DFT results

GaN channel with an a-Si2Sm2O7 dielectric; dielectric-dependent PBE0 (remark: a learned potential made the glass; 4f levels left out); computed dielectric film band gap (Eg) 7.021 eV
TaB2(0001)/LaGaO3(110) junction; r2SCAN+rVV10; minimum interfacial distance 1.92 Å; interfacial dipole 1.45 eV
Zr3Ga2/Si(110) stack; r2SCAN with HSE06 band edges (remark: this method failed its lab check); electron Schottky barrier 0.33 eV; hole Schottky barrier 0.79 eV
NiZr on a-HfSiO4; r2SCAN (remark: a learned potential made the glass; this method failed a lab check: effective work function on HfO₂); gate electrode EWF 3.937 eV
V3Ge(100)/TiS3(001) junction; r2SCAN+rVV10 (remark: this method failed a lab check: work of separation); W_sep 2.80 J m-2
P42/mnm NiF2(100) on Fm-3m RbBr(100); r2SCAN+rVV10 with HSE06 band edges; valence band lineup (film measured from the substrate) -1.38 eV; conduction band lineup (film measured from the substrate) -0.75 eV
MgIn/ZnO(000-1) stack; r2SCAN; areal energy density of the interface -3.68 J m-2
P3121 GeO2(10-10) on Fm-3m Ag(111); r2SCAN+rVV10 (remark: this method missed its lab check); film's out-of-plane static permittivity 6.40
Rh(001) on HfO2(110) (polar orthorhombic hafnia structure); r2SCAN+rVV10 with HSE06 band edges; electron Schottky barrier 3.14 eV
Cu3Co on amorphous HfO2; r2SCAN (remark: a learned potential made the glass); vacuum work function of the separated metal slab 4.265 eV; unrelaxed interfacial separation energy per unit area 1.390 J m-2
Ni(111)–Zr-terminated SrZrO3(010) interface; r2SCAN+rVV10 (remark: this method failed a lab check: a work of adhesion's change between two substrates); W_sep 1.53 J m-2; Wad (capped at 2γ_metal) 1.53 J m-2; wetting angle 112 degrees
ScZn/β-Ga2O3(001) stack; r2SCAN with HSE06 band edges (remark: this method failed its lab check); electron Schottky barrier -0.10 eV; hole Schottky barrier 4.29 eV
Gd/CdTe(001) stack; r2SCAN with HSE06 band edges (remark: this method failed a lab check: a barrier's change between two contacts on one III–V crystal; this method failed a lab check: a barrier's change between two nitrides or other such compounds on Si or Ge; 4f levels left out); electron Schottky barrier -0.15 eV; hole Schottky barrier 1.39 eV
PdF4(110) deposited on AlInN2(010) [wurtzite (10-10)]; r2SCAN+rVV10 with HSE06 band edges; valence band lineup (film measured from the substrate) -0.83 eV; conduction band lineup (film measured from the substrate) -0.39 eV
largely disordered IrMg on a-HfO2; r2SCAN with HSE06 band edges (remark: a learned potential made the glass; doubtful); hole Schottky barrier 3.896 eV
Pt2Si(112)/Pd(100) junction; r2SCAN+rVV10; W_sep 3.59 J m-2; minimum interfacial distance 2.24 Å; contact potential Vc 0.13 eV
SnO2(100)/Bi2MgO6(100) junction; r2SCAN+rVV10; W_sep 2.96 J m-2; minimum interfacial distance 2.03 Å; interfacial dipole 0.36 eV
Mo3Si/AlP(110) stack; r2SCAN with HSE06 band edges (remark: this method failed a lab check: a barrier's change between two contacts on one III–V crystal; this method failed a lab check: a barrier's change between two nitrides or other such compounds on Si or Ge); electron Schottky barrier 0.64 eV; hole Schottky barrier 1.62 eV
In0.1875Ga0.8125P–In0.25Al0.75P heterointerface, strained to Al0.6875Ga0.3125P (001); HSE06 with spin–orbit coupling; conduction band lineup (second layer measured from the first layer) -0.439 eV; valence band lineup (first layer measured from the second layer) 0.379 eV; computed band gap Eg of the first layer 2.112 eV; computed band gap Eg of the second layer 2.051 eV
Cu3Au(111) on Sr-ended SrZrO3(101) (orthorhombic perovskite structure); r2SCAN+rVV10; interfacial distance 2.60 Å
Fm-3m Na2S(110) on I-42m Cu2CdSnTe4(001); r2SCAN+rVV10; W_sep 0.47 J m-2; minimum interfacial distance 2.22 Å; interfacial dipole -0.88 eV
LaPd5/diamond(111) stack; r2SCAN; areal energy density of the interface 3.33 J m-2
Cu2CdSiSe4(010) deposited on CaF2(111); r2SCAN+rVV10 with HSE06 band edges; valence band lineup (film measured from the substrate) 4.61 eV; conduction band lineup (film measured from the substrate) -3.31 eV
rhombohedral LaAlO3(10-14)/CaF2(110) junction; r2SCAN+rVV10; W_sep 1.06 J m-2; minimum interfacial distance 2.27 Å; interfacial dipole 1.61 eV